{"formula": "Ti3Hf2C2N3", "sg": "C2", "case": "O substituting for C (next to 2 Hf and 4 Ti), 1 in 10", "xc": "r2SCAN meta-GGA", "a-axis length [Å]": 5.387, "lattice parameter b [Å]": 15.61, "cell parameter along the c axis [Å]": 3.130, "average nearest-neighbor distance at the 6-coordinate dopant site [Å]": 2.283, "volume change per atom [%]": -0.106}
{"formula": "Sc7InN8", "sg": "Pmmm", "case": "Si_N (site 2 of 5), 1/16 substitution", "xc": "r2SCAN meta-GGA", "a-axis length [Å]": 3.225, "lattice parameter b [Å]": 4.588, "cell parameter along the c axis [Å]": 13.03, "average nearest-neighbor distance at the 6-coordinate dopant site [Å]": 2.486, "volume change per atom [%]": 4.439}
{"formula": "Hf3N2", "sg": "R-3c", "case": "(10-11) surface, 6.8 Å film", "xc": "MS-PBEl", "remark": "doubtful: it includes the strain energy of another functional's geometry", "surface energy per unit area [J/m2]": 2.30}
{"formula": "TiAl7O12", "sg": "P1", "xc": "r2SCAN meta-GGA", "average volume per atom [Å3/atom]": 8.6}
{"formula": "BiInSb2Te6", "sg": "Pm", "case": "2D form, 1 layer thick", "xc": "rev-vdW-DF2", "remark": "doubtful", "valence band maximum below the vacuum level [eV]": 5.25}
{"formula": "InGaNAs", "sg": "P3m1", "case": "(11-20) surface, 5.6 Å film", "xc": "WC", "valence band maximum below the vacuum level [eV]": 5.16}
{"formula": "Mg2GeO4", "sg": "I41/amd", "case": "Ni substituting for Mg, 1 in 8", "xc": "HSE06 hybrid DFT", "calculated largest spacing between adjacent energy levels near the Fermi level [eV]": 4.272, "calculated E_LUMO − E_HOMO [eV]": 4.272, "net spin magnetisation per cell [Bohr magnetons]": 2, "highest spin moment of any atom [Bohr magnetons]": 1.704, "lab value": "Mg2GeO4 (spinel, Fd-3m): optical gap 5.1 eV (film, spectroscopic ellipsometry)"}
{"formula": "B8P6SbAs", "sg": "Amm2", "xc": "RPA@r2SCAN", "mixing enthalpy with respect to I-42m B4P3As and I-42m B4P3Sb [meV/atom]": 6.065}
{"formula": "ZnHfN2(110) slab", "sg": "I-42d", "case": "slab thickness = 6.6 Å", "xc": "DFT (PBEsol)", "surface energy per unit area [J/m2]": 1.76}
{"formula": "Zr4Si4Te2SeS", "sg": "I4mm", "xc": "DFT (PBEsol)", "transverse wave speed c_T in a polycrystalline solid [km s⁻¹]": 3.342, "θ_D^el [K]": 409.7}
{"formula": "Rb2SbSnH", "sg": "P21/m", "xc": "DFT (PBEsol)", "reciprocal of the direction-averaged inverse hole effective mass [m_0]": 0.335}
{"formula": "Be2SeTe", "sg": "P-4m2", "xc": "HSE06 hybrid DFT", "calculated largest spacing between adjacent energy levels near the Fermi level [eV]": 2.600, "calculated E_LUMO − E_HOMO [eV]": 2.600}
{"formula": "Ni4MnFe3", "sg": "I4/mmm", "xc": "PET-OMat-S (machine-learned potential)", "θ_D^el [K]": 446.0}
{"formula": "SnGe3Se4S4", "sg": "P1", "xc": "r2SCAN+D3(BJ)", "formation enthalpy [eV per atom]": -0.38}
{"formula": "SnPtGe(110) slab", "sg": "F-43m", "case": "slab thickness = 6.6 Å", "xc": "HSE06 hybrid DFT", "electron work function [eV]": 4.56}
{"formula": "HfTaAl4", "sg": "F-43m", "xc": "DFT-LDA", "DOS within ~0.4 eV of E_F [states/eV per atom]": 0.463}